{"compound": "amorphous Si2N2O surface terminated with 1.7 NH2, 3.4 OH and 3.4 NH groups per nm²", "system": "SiHCl3 adsorbed, cell footprint 1.18 nm²", "method": "ωB97M-V//r²SCAN+rVV10", "remark": "not checked against measurements; includes a surface proton's move; one patch of a glass that a learned potential made; the slab has a lower form", "E_ads of the molecule (negative = bound) [eV]": -0.50}
{"compound": "antiparallel BL SnS2 in the AbC AcB → AbC BaC sliding transition", "system": "under a normal load of 4 GPa, stacking sequence read from the bottom, uppercase = anion", "method": "LDA", "remark": "not checked against measurements", "shear DW energy (FK model) [eV/nm]": 1.387, "EDW (tensile wall, FK model) [eV/nm]": 2.250, "tensile domain wall width (Frenkel-Kontorova model) [nm]": 3.08}
{"compound": "pseudomorphic W film on the bare ZrN(100) surface", "method": "GGA-PBEsol", "remark": "the same calculation in r2SCAN+rVV10 missed its lab check on wetting", "ΔEf (ML 1) per atom vs. unstrained bulk metal, negative for wetting [eV]": 2.76, "formation energy per atom of monolayer 2 relative to the unstrained bulk metal [eV]": -1.07, "formation energy per atom of monolayer 3 relative to the unstrained bulk metal [eV]": 0.49, "change in surface energy on adding the first monolayer, relative to the bulk metal [J/m^2]": 4.22, "energy released per atom on forming the first monolayer from free gas-phase atoms (positive if exothermic) [eV]": 6.38}
{"compound": "polar orthorhombic (Pca21) ZrO2 with Ba on 3.12% of the cation sites and compensating vacancies on 1.56% of the O sites", "system": "(001) film, biaxial strain ε = +2%, one quasi-random cation arrangement in a Zr31BaO63 cell", "method": "GGA-PBEsol", "remark": "not checked against measurements", "unit-cell dimension a [angstrom]": 5.382, "lattice parameter b [angstrom]": 5.154, "lattice parameter c [angstrom]": 5.038}
{"compound": "a free-standing (110) film of 8 cation layers cut from cubic (Fm-3m) HfO2", "system": "with 3 H2O taken up on each face per 36 Å² cell", "method": "r²SCAN+rVV10", "remark": "not checked against measurements; the film left that phase as it relaxed, and what it became depends on the search; some molecules are loosely bound and turn easily; sensitive to the arrangement of H", "⟨d_bond⟩ in cation layer 1 from the higher-E_vac face [angstrom]": 2.088, "⟨d_bond⟩ in cation layer 2 from the higher-E_vac face [angstrom]": 2.111, "⟨d_bond⟩ in cation layer 3 from the higher-E_vac face [angstrom]": 2.122, "⟨d_bond⟩ in cation layer 4 from the higher-E_vac face [angstrom]": 2.121, "⟨d_bond⟩ in cation layer 5 from the higher-E_vac face [angstrom]": 2.122, "⟨d_bond⟩ in cation layer 6 from the higher-E_vac face [angstrom]": 2.124}
{"compound": "a single H adatom on W(110)", "method": "r²SCAN+rVV10", "minimum adatom–W distance at the TS of the lowest-barrier hop [angstrom]": 1.88, "height above the topmost atom of the clean surface at the saddle point of the lowest-barrier hop [angstrom]": 1.35, "Bader charge at the saddle point of the lowest-barrier hop [e]": -0.47, "adatom spin moment magnitude (Hirshfeld) at the lowest-barrier hopping saddle point [μB]": 0.00}
{"compound": "O vacancy with added F near the amorphous SiO2/amorphous InGaZnO4 interface (model 2)", "system": "1.2 Å from interface 1 on the amorphous InGaZnO4 side", "method": "HSE", "remark": "one site in one model; the defect moves or rebonds away from this site; a nearby site is lower; a lower structure may be missing; not checked against measurements", "ΔE_pass relative to F2 molecules, EF at mid-gap of a-InGaZnO4 (negative = exothermic) [eV]": -2.78, "ΔE of the reaction defect + HF → passivated defect + 1/2 H2 at EF = midgap of amorphous InGaZnO4 (ΔE < 0 exothermic) [eV]": 0.12}
{"compound": "reaction [Ti(OH)4(H2O)2] + HSO4⁻ + H⁺ ⇌ [TiO(SO4)(H2O)4] + H2O in aqueous solution", "system": "ligand, in any protonation state: sulfate", "method": "DLPNO-CCSD(T)/CBS//B3LYP-D4 plus ωB97M-V/SMD solvation with no outer waters and a literature proton hydration energy", "remark": "not checked against measurements, and ωB97M-V/SMD's mean absolute error on binding constants is 8.1 log units", "common logarithm of the reaction equilibrium constant at 25 °C": 16.0}
{"compound": "wurtzite zinc monoxide", "system": "Au_{Zn} defect, charge -1, atom: Zn with 4 O at 1.90 to 2.02 Å, 3.9 Å from the defect", "method": "PBEsol ΔSCF on r²SCAN geometries", "remark": "such values missed their lab check, which had only other elements", "binding-energy shift of the Zn 2p photoemission peak from its position in the defect-free material [eV]": -0.58}
{"compound": "Mo(110)-(2×1) with 0.5 ML of O in threefold hollow sites", "system": "N atom (in NH2; bonded to 2 H, and to 2 Mo of the surface) of the adsorbed product of the step NH3 → NH2* + H* (NH3 dissociates at a bond to H), adsorbate coverage of 0.89 per nm²", "method": "r²SCAN on r²SCAN+rVV10 geometries", "remark": "the product may have lower forms", "ground-state QTAIM charge of N [e]": -1.31, "atoms-in-molecules (AIM) charge on N with the core vacancy present and its charge counted [e]": -1.28, "number of electrons gained by the adsorbate on core-hole formation from Bader analysis, which overestimates the charge transfer": 0.52}
{"compound": "activated complex of the gas-phase reaction in which SiH2Cl2 silylates RhCl(CO)2 to yield Rh(SiHCl2)(CO)2 and HCl", "system": "reaction step 1 of 2 on the singlet potential energy surface", "method": "ωB97X-D3(BJ)", "imag. freq. (abs. value) [cm⁻¹]": 43, "length of the additional Rh-H bond between the two reactants [angstrom]": 1.75, "Mayer bond order (MBO) of the additional Rh–H bond linking the reactants": 0.29, "Hirshfeld charge of the first reactant fragment [e]": -0.09}
{"compound": "ZnO (wurtzite, [V_O] = 6.25% of O sites, uncompensated)", "system": "relaxed lattice, Zn48O45 simulation cell", "method": "LDA", "remark": "not checked against measurements", "open-circuit LA velocity along c, vL^D [km/s]": 6.18}
{"compound": "amorphous mixed oxide of indium, gallium and zinc in the atomic proportions 2:1:3", "system": "In atom (bonded to 5 O; 3.54 Å from the defect) at an O vacancy holding one H (charge -1; as H on metal; the missing O was bonded to 1 In, 1 Ga and 2 Zn; nearest metals In at 1.9 Å, Ga at 1.9 Å, Zn at 2.4 Å, Zn at 2.4 Å and Zn at 3.4 Å)", "method": "r²SCAN", "remark": "not checked against measurements; a learned potential made the glass; it may ionize in a larger cell; metals trap two of the electrons, and in HSE06 such forms are almost never as stable as charge +1; without the cell's charged background, about 0.2 eV higher per unit of positive charge; with the core hole its sign may differ", "initial-state contribution to the In 1s binding energy shift from the average over In atoms in the defect-free film [eV]": -0.69, "initial-state In 1s core-level binding energy shift relative to the same atom in the defect-free structure [eV]": -0.01}
{"compound": "C2F5COF → CF2CF2CFO + F (gas phase)", "system": "parent molecule: pentafluoropropionyl fluoride", "method": "r²SCAN-D4//ωB97X-D3(BJ)", "remark": "not checked against measurements", "D_0 [eV]": 5.14}
{"compound": "wurtzite gallium mononitride", "space_group": "P6_3mc", "system": "Nb_{Ga} defect, N↑ − N↓ equivalent to 0 μB at q = +2 and 1 μB at q = +1", "method": "HISS + one-dimensional multiphonon theory with HSE06 coupling", "remark": "from an extrapolated curve; other routes probably dominate; such values missed their lab check badly, and real capture can be far faster", "electron capture cross section by direct multiphonon emission at 300 K for the defect in charge state +2 [cm²]": 7.1e-19}
{"compound": "aqueous cleavage of the Si-O bond of Si(OH)2-O in the ring Si(OH)2O(SiH2O)3 (a cluster model of SiO2) by HF", "system": "plus 3 explicit H2O, etchant conc. 1 M, proceeding associatively", "method": "PBE0-D3(BJ)/SMD//B3LYP-D4", "remark": "this method missed its lab check; the change with temperature is unreliable", "log₁₀(k_TST/s⁻¹) per bond (80 °C, [etchant] = 1 M)": 2.6}